{"compound": "a-In–Ga–Zn–O with cation ratio In:Ga:Zn = 1:3:6", "system": "O atom (bonded to 1 In, 1 Ga and 1 Zn; to 1 In, 2 Ga and 1 Zn without the defect; 3.49 Å from the defect) at an O vacancy (charge +2; the missing O was bonded to 2 Ga and 1 Zn; nearest metals Ga at 1.6 Å, Ga at 2.0 Å, Zn at 2.4 Å, Ga at 3.3 Å and Zn at 3.3 Å)", "method": "HSE06 on r2SCAN geometries", "remark": "such values missed their lab check; a learned potential made the glass; includes a lasting rearrangement of the glass", "quadrupole coupling C_Q of ¹⁷O [MHz]": 5.26}
{"compound": "amorphous InGaZnO4 with 6.9 OH per nm²", "system": "surface O atom (bonded to Ga and In, and to Ta of the adsorbate; 0.4 Å below the adsorbate-free surface's top heavy atom) beside the adsorbed product of the step O-Ta(NtBu)(NEt2)2* + H2O → O-Ta(NtBu)(NEt2)(OH)* + HNEt2 (earlier: Ta(NtBu)(NEt2)3 binds at O-H and loses NEt2 as HNEt2), coverage 0.86 per nm²", "method": "HSE06 ΔSCF on r2SCAN+rVV10 geometries", "remark": "its lab check passed, but had no case like this; one small patch, and a learned potential made the glass; the surface is metastable, as it has a lower form; the product may have lower forms", "core-level O 1s binding energy (from the vacuum level of the adsorbate-free surface, calibrated to one measured line) [eV]": 535.13, "core-level O 1s binding-energy shift (relative to the substrate's own line) [eV]": 0.59}
{"compound": "gas-phase reaction Co(CO)(NO)(tetrahydrofuran) + e⁻ → Co(CO)(NO)⁻ + tetrahydrofuran⁺ + e⁻", "system": "thf: tetrahydrofuran", "method": "r2SCAN-D4//ωB97X-D3(BJ)", "remark": "not checked against measurements", "thermochemical threshold energy at 0 K [eV]": 8.58}
{"compound": "wurtzite AlN", "space_group": "P63mc", "system": "Pd on Al's site, charge -2, spin 1/2, about Cs symmetry, nucleus: Al with 4 N at 1.89 Å, 5.04 Å from the atom with the most spin", "method": "PBEsol on HSE06 geometries", "quadrupole coupling eQVzz/h of ²⁷Al [MHz]": 0.14, "net spin on the atom (in its Voronoi cell) [electrons]": 0.005}
{"compound": "clean α-Al2O3(0001) surface", "system": "surface Al atom (bonded to 3 O, and to Cl of the adsorbate; 0.4 Å above the adsorbate-free surface's top heavy atom; one of 3 alike) beside intact adsorbed GaCl3, coverage 0.73 per nm²", "method": "HSE06 ΔSCF on r2SCAN+rVV10 geometries", "remark": "its lab check passed, but had no case like this", "core-level Al 2p3/2 binding-energy shift (relative to the substrate's own line) [eV]": 0.48}
{"compound": "a-In–Ga–Zn–O with cation ratio In:Ga:Zn = 4:1:1", "system": "O atom (bonded to 2 In and 2 Ga; 2.70 Å from the defect) at an O vacancy (charge 0; the missing O was bonded to 2 In and 1 Ga; nearest metals Ga at 1.6 Å, In at 1.8 Å, In at 2.5 Å, In at 3.3 Å and In at 3.5 Å)", "method": "DFT (r2SCAN)", "remark": "not checked against measurements; a learned potential made the glass; with the core hole its sign may differ", "initial-state O 1s binding-energy shift (relative to its element's mean in the defect-free film) [eV]": 0.34, "initial-state O 1s binding-energy shift (relative to the same atom without the defect) [eV]": -0.07}
{"compound": "gaseous TeHF", "system": "name: fluorohydridotellurium", "method": "binary-encounter-Bethe (BEB) theory on G0W0 levels//ωB97X-D3(BJ)", "remark": "not checked against measurements", "total electron-impact ionization cross section at 10 eV [Å²]": 0.240, "total electron-impact ionization cross section at 12 eV [Å²]": 0.700, "total electron-impact ionization cross section at 15 eV [Å²]": 1.47, "total electron-impact ionization cross section at 20 eV [Å²]": 2.88, "total electron-impact ionization cross section at 30 eV [Å²]": 4.79, "total electron-impact ionization cross section at 50 eV [Å²]": 6.18}
{"compound": "SiH2OCH3* decomposition to CH3O* and SiH2* over the Si-terminated (210) facet of HfSi (lattice parameters ordered b < c < a)", "method": "rev-vdW-DF2", "remark": "this method missed its lab check", "activation barrier from the adsorbed reactant [eV]": 0.53}
{"compound": "formation of Ru(SiCl3)Cl(CO)3 from RuCl2(CO)3 and SiCl2 via gas-phase insertion", "method": "ωB97X-D3(BJ)", "Ru-Cl distance (reacting bond in the first reactant) [Å]": 2.31, "Ru-Cl Mayer bond order (reacting bond in the first reactant)": 0.95, "Hirshfeld charge on the Ru in the first reactant [e]": 0.39}
{"compound": "Na+In co-substituted rocksalt ZnO (cation-site fractions: 4.17% Na, 4.17% In)", "system": "stress-free, one quasi-random Zn44Na2In2O48 cell", "method": "HSE06 on r2SCAN+rVV10 geometries", "remark": "this method missed its lab check", "calculated band gap (counting any defect levels) [eV]": 2.66}
{"compound": "uncovered In0.5Ga0.5As (110) crystal face", "system": "etch step *Ga + *AsH2 + HCl(g) → *Ga-Cl + AsH3(g) (HCl turning AsH2 into AsH3, with its Cl going to Ga; once the site has reacted with 2 HCl), 1.46 nm² cell", "method": "HSE06-D3(BJ)//r2SCAN+rVV10", "remark": "not checked against measurements; the alloy is an ordered stand-in", "adsorption energy before reaction (negative if bound) [eV]": -0.60, "reaction energy (from the separated reactants to the separated products) [eV]": -0.31, "reaction energy (from the separated reactants to the adsorbed products, before desorption) [eV]": -0.06}
{"compound": "amorphous InZnO_x (In/Zn = 1/5)", "system": "O atom (bonded to 1 In and 4 Zn; 1.79 Å from the defect) at an O vacancy holding two H (charge +2; as one H on metal and a hydroxyl; the missing O was bonded to 2 In and 2 Zn; nearest metals Zn at 1.8 Å, In at 2.4 Å, In at 2.4 Å, Zn at 2.8 Å and Zn at 3.6 Å)", "method": "HSE06 on r2SCAN geometries", "remark": "such values missed their lab check; a learned potential made the glass; the sign means little, as η is near 1", "quadrupole coupling C_Q of ¹⁷O [MHz]": -2.56}
{"compound": "amorphous In-Ga-Zn oxide (In:Ga:Zn = 1:1:2)", "system": "O atom (bonded to 4 Zn; 3.15 Å from the defect) at interstitial H (charge +1; as a hydroxyl; nearest metals Ga at 2.4 Å, Zn at 2.5 Å, Ga at 2.7 Å, Zn at 2.8 Å and In at 2.9 Å)", "method": "DFT (r2SCAN)", "remark": "not checked against measurements; a learned potential made the glass; without the cell's charged background, about 0.2 eV higher per unit of positive charge; with the core hole its sign may differ", "initial-state O 1s binding-energy shift (relative to its element's mean in the defect-free film) [eV]": -0.38, "initial-state O 1s binding-energy shift (relative to the same atom without the defect) [eV]": 0.06}
{"compound": "alpha-quartz silica", "space_group": "No. 154", "system": "P_{Si}-V_{Si} complex, net spin 0 μB at charge -1 and 1 μB at charge -2", "method": "DFT (r2SCAN)", "remark": "a lower electronic state was found; one charge is never the lowest (negative U); such values missed their lab check", "relaxation energy (charge -1, from the geometry of charge -2) [eV]": 2.71}
{"compound": "hydroxylated w-ZnO(0001) with a bridging OH coverage of 5.6 nm⁻²", "system": "C atom (in C2H7GaNO; bonded to 3 H and N; one of 2 alike) of the adsorbed product of the step O-Ga(NMe2)2* + H2O → O-Ga(NMe2)(OH)* + HNMe2 (earlier: Ga(NMe2)3 monomer binds at O-H and loses NMe2 as HNMe2), coverage 0.92 per nm²", "method": "r2SCAN on r2SCAN+rVV10 geometries", "remark": "the slab has an unscreened polarization field; the product may have lower forms", "Bader charge of C (ground state) [e]": 0.32, "Bader charge of C (with the core hole, counting its charge) [e]": -0.78, "adsorbate's gain of Bader electrons with the core hole (which overstates the charge transfer)": 0.18}
{"compound": "F/Si(100)-(2×1) (1 ML, one F per dimer atom)", "system": "C atom (in C2H6N; bonded to 3 H and N; one of 2 alike) of reacted ZrCp(NMe2)3 (split into C9H17FN2Zr (with F from the slab, on F) and C2H6N (on Si)), coverage 0.85 per nm²", "method": "r2SCAN on r2SCAN+rVV10 geometries", "remark": "other products may be lower", "Bader charge of C (ground state) [e]": 0.36, "Bader charge of C (with the core hole, counting its charge) [e]": -0.78, "adsorbate's gain of Bader electrons with the core hole (which overstates the charge transfer)": 0.16, "range of the initial-state C 1s shifts over the like atoms (highest less lowest) [eV]": 0.33}
{"compound": "4H-SiC(000-1) with one H per top C atom, after an uptake of 2.0 O nm⁻²", "system": "0.98 nm² cell", "method": "r2SCAN+rVV10", "remark": "a rebuilt layer, which a real surface needn't reach; on the hexagonally stacked one of this polytype's two terraces", "mean Bader charge (added O bonded to 1 C and 1 Si) [e]": -1.32, "mean O-Si bond length (added O bonded to 1 C and 1 Si) [Å]": 1.783, "mean O-C bond length (added O bonded to 1 C and 1 Si) [Å]": 1.414}
{"compound": "reaction 7 [Al(CH3)2Cl]2(g) + ZrI4(g) → ZrAl3(s) + 4 Al(CH3)2I(g) + 7 Al(CH3)Cl2(g) + 13 CH3(g)", "method": "RPBE//rev-vdW-DF2", "remark": "this method missed its lab check, putting depositions too far uphill", "electronic reaction energy [eV]": 28.46, "reaction free energy with each gas at 1 bar (200 °C) [eV]": 14.96, "reaction free energy with each gas at 1 bar (300 °C) [eV]": 12.49, "reaction free energy with each gas at 1 bar (400 °C) [eV]": 10.06}
{"compound": "gaseous AsClBr2", "system": "name: dibromochloroarsine", "method": "binary-encounter-Bethe (BEB) theory on G0W0 levels//ωB97X-D3(BJ)", "remark": "not checked against measurements", "electron-impact ionization rate coefficient (Maxwellian electrons, kT = 2 eV) [m³/s]": 4.6e-16, "electron-impact ionization rate coefficient (Maxwellian electrons, kT = 3 eV) [m³/s]": 3.9e-15, "electron-impact ionization rate coefficient (Maxwellian electrons, kT = 5 eV) [m³/s]": 2.5e-14, "electron-impact ionization rate coefficient (Maxwellian electrons, kT = 10 eV) [m³/s]": 1.2e-13}
{"compound": "a-In–Ga–Zn–O with cation ratio In:Ga:Zn = 3:1:1", "system": "In atom (bonded to 5 O; to 6 O without the defect; 2.21 Å from the defect) at an O vacancy (charge +2; the missing O was bonded to 3 In; nearest metals In at 2.2 Å, In at 2.5 Å, In at 3.1 Å, Ga at 3.5 Å and In at 3.5 Å)", "method": "HSE06 on r2SCAN geometries", "remark": "such values missed their lab check, which had only other elements; a learned potential made the glass", "quadrupole coupling C_Q of ¹¹⁵In [MHz]": -158}
{"compound": "gas-phase conversion of BCl3 to BCl2SCH3 via protonolysis by CH3SH with release of HCl", "method": "ωB97X-D3(BJ)", "B-S distance (new bond in the first product) [Å]": 1.77, "B-S Mayer bond order (new bond in the first product)": 1.42, "Hirshfeld charge on the B in the first product [e]": 0.10, "H-Cl distance (new bond in the second product) [Å]": 1.28, "H-Cl Mayer bond order (new bond in the second product)": 0.99}
{"compound": "fluorite calcium fluoride", "system": "Sn_{i} center, in the lowest form on its migration path", "method": "DFT (PBEsol)", "remark": "depends on the cell's size; a rival form or path lies close; not checked against measurements", "relaxation volume (charge +2, Fermi level at the valence band top) [Å³]": 30.2, "relaxation volume (charge +2, Fermi level at the conduction band bottom) [Å³]": 51.8}
{"compound": "gaseous RuH(CH2CHCHCH2)(CH3O)(CO)2", "method": "ωB97X-D3(BJ)", "remark": "a species has a lower, rearranged form", "dipole moment [D]": 3.58}
{"compound": "bilayer of BiTeCl (Cl-Bi-Te from the bottom) on BiTeCl (Te-Bi-Cl from the bottom) sliding from AbC AcB to AbC BaC stacking", "system": "sites lettered from the bottom, anions in capitals", "method": "DFT-LDA", "remark": "not checked against measurements", "energy of a shear domain wall (Frenkel-Kontorova model) [eV/nm]": 0.574, "energy of a tensile domain wall (Frenkel-Kontorova model) [eV/nm]": 0.943, "width of a tensile domain wall (Frenkel-Kontorova model) [nm]": 4.28}
{"compound": "bond-breaking attack by water, assisted by H2NCH2CH2NH2, on the Si–C bond of the low-k SiOCH model cluster Si(OSiH3)(OH)2–CH3 in the aqueous phase", "system": "3 further explicit waters, etchant at 1 mol/L, associative path", "method": "ωB97M-V/C-PCM//B3LYP-D4", "remark": "this method missed its lab check", "Gibbs energy barrier at 25 °C (largest rise from the reactants or any minimum reached first) [kJ/mol]": 148.0, "log10 of the Eyring rate per bond in s⁻¹ (25 °C, 1 mol/L of etchant)": -13.1}
{"compound": "rutile titanium dioxide", "system": "Ag_{Ti} center, charge -2, spin 1/2, about C2h symmetry, nucleus: Ti with 6 O at 1.81 to 2.03 Å, 2.95 Å from the atom with the most spin, mean of 2 alike", "method": "DD-PBE0 on HSE06 geometries", "remark": "not checked against measurements", "quadrupole coupling eQVzz/h of ⁴⁷Ti [MHz]": 29.4}
{"compound": "amorphous Ga-Zn oxide (Ga:Zn = 1:1)", "system": "O atom (bonded to 1 Ga and 3 Zn at 1.87 to 2.12 Å), defect-free, quenched sample 8", "method": "r2SCAN with semicore states", "remark": "such values missed their lab check; a learned potential made the glass", "quadrupole coupling C_Q of ¹⁷O [MHz]": 2.43}
{"compound": "lone Co adatom on the Ga-alloyed Mo(110) surface, with Ga in 25% of top-layer sites", "method": "transition-state theory on r2SCAN+rVV10", "remark": "not checked against measurements; the added element's arrangement is assumed", "rate per path of hopping in the easiest direction (25 °C) [s⁻¹]": 120, "rate per path of hopping in the easiest direction (100 °C) [s⁻¹]": 13000, "rate per path of hopping in the easiest direction (250 °C) [s⁻¹]": 2.8e+06, "rate per path of hopping in the easiest direction (400 °C) [s⁻¹]": 5.4e+07}
{"compound": "AlFI* → AlF* + I* on the Al-terminated NiAl(100) surface", "method": "harmonic transition-state theory on optB88-vdW//rev-vdW-DF2", "remark": "the same calculation in rev-vdW-DF2 missed its lab check on barriers; the saddle is mainly another motion than the bond's breaking", "log10 of the forward rate constant in s⁻¹ (200 °C)": 12.0, "log10 of the forward rate constant in s⁻¹ (300 °C)": 12.0, "log10 of the forward rate constant in s⁻¹ (400 °C)": 12.1, "log10 of the backward rate constant in s⁻¹ (300 °C, per site at unit coverages)": 6.7}
{"compound": "boron nitride (BN)", "space_group": "No. 216", "system": "brittle cleavage parallel to the (111) crystallographic plane, cut between atomic planes 1.56 Å apart, with B outermost on one side and N on the other", "method": "DFT (r2SCAN)", "traction (at a rigid opening of 1.05 Å) [GPa]": 76.1, "traction (at a rigid opening of 1.4 Å) [GPa]": 40.0, "traction (at a rigid opening of 1.9 Å) [GPa]": 19.4, "traction (at a rigid opening of 2.6 Å) [GPa]": 7.05, "traction (at a rigid opening of 3.6 Å) [GPa]": 0.74}
{"compound": "AlH(CH3) adsorbed on Al-terminated γ-TiAl(110) precovered with 17.5 F per nm²", "system": "1.37 nm² cell", "method": "rev-vdW-DF2", "remark": "the surface itself rearranges; the layer rearranges into a lower form than its reference; the search may have missed a lower arrangement of the layer; may include a further rebuilding of the surface", "Al-C bond length within the adsorbate [Å]": 1.94, "C-H bond length within the adsorbate [Å]": 1.10, "Al-H bond length within the adsorbate [Å]": 1.58}
{"compound": "single adatom of H on a one-layer-thick MoTe2 sheet", "method": "rev-vdW-DF2", "remark": "not checked against measurements; the program warned about an electronic state", "adsorption energy from the free atom (negative if bound) [eV]": -1.622}